DFT results

We ran r2SCAN on the strontium niobium oxide Sr4Nb3O10 (space group I4/mmm) and found that its G-modulus is 78 GPa and its tensile modulus is 202 GPa. When PbTeO3 (space group P21/m) is calculated with r2SCAN+rVV10, the G-modulus is 17 GPa and the tensile modulus is 46 GPa. When SrAg intermetallic (space group Pnma) is calculated with r2SCAN+rVV10, the G-modulus is 15 GPa and the tensile modulus is 40 GPa. When GeSe2 (space group Fdd2) is calculated with r2SCAN+rVV10, the G-modulus is 13 GPa and the tensile modulus is 32 GPa. Experimentally, GeSe2 (amorphous) has a shear modulus of 11 GPa and a Young's modulus of 27.5 GPa. We ran r2SCAN+rVV10 on Bi2W3O10(TeO3)2 (space group C2/c) and found that its G-modulus is 47 GPa and its tensile modulus is 115 GPa. When the barium niobium tungsten oxide Ba8Nb7WO28 (space group P1) is calculated with r2SCAN, the G-modulus is 14 GPa and the tensile modulus is 39 GPa. We ran r2SCAN on Na2O2·8H2O (space group C2/c) and found that its G-modulus is 12 GPa and its tensile modulus is 31 GPa. When Zr4BN3 (space group Pm-3m) is calculated with r2SCAN, the G-modulus is 159 GPa and the tensile modulus is 390 GPa. When K4Fe4(PO4)5 (space group Cc) is calculated with r2SCAN+U, the G-modulus is 29 GPa and the tensile modulus is 75 GPa. We ran r2SCAN on FeSiB (space group C2/m) and found that its G-modulus is 156 GPa and its tensile modulus is 376 GPa. When the nickel zinc silicide Ni4Zn3Si (space group Im-3m) is calculated with r2SCAN, the G-modulus is 41 GPa and the tensile modulus is 116 GPa. When the gadolinium gallium oxide Gd3Ga5O12 (space group Ia-3d) is calculated with r2SCAN, the G-modulus is 87 GPa and the tensile modulus is 223 GPa. In the lab, it shows a shear modulus of 88.41 GPa (garnet, single crystal, 293 K, Hill average of single-crystal constants, adiabatic, ultrasonic pulse) and a Young's modulus of 226.2 GPa (garnet, 298 K, Hill average of single-crystal stiffnesses).